First-principles data

r2SCAN with spin–orbit coupling gives hole-type charge carriers in hexagonal ordered InTe$_{0.5}$Se$_{0.5}$ in P$\bar{6}$m2, hexagonal (remark: The undoped crystal's own electrons and holes change the coefficient by 10 μV/K or more up to 10¹⁸ per cm³ at 600 K and up to 10¹⁹ at 900 K, and the second set's often at heavier doping and lower temperature too. Those values, of which some even have their sign reversed, hang on the gap, and on giving electrons and holes the same relaxation time. r2SCAN usually makes a gap too narrow. HSE06 gives these bands a gap of 0.59 eV) a S (900 K, doping 1e+18 cm⁻³) of -5 μV/K.

HSE06 with spin–orbit coupling predicts that hole-type charge carriers in monoclinic Lu$_{2}$ZnO$_{4}$ in C2/m, monoclinic has a S (900 K, doping 1e+18 cm⁻³) of 765 μV/K, a S (900 K, doping 1e+19 cm⁻³) of 567 μV/K, a S (900 K, doping 1e+20 cm⁻³) of 371 μV/K and a S (900 K, doping 1e+21 cm⁻³) of 191 μV/K.